At the r²SCAN+rVV10 level, non-crystalline Hf0.79Y0.21O1.676N0.146 (remark: a learned potential made the glass; this method failed its lab check; its conductivities tend to be low) shows an Allen–Feldman (AF) thermal conductivity at T = 300 K of 0.852 W/m·K and an α(300 K) of 0.341 mm²/s.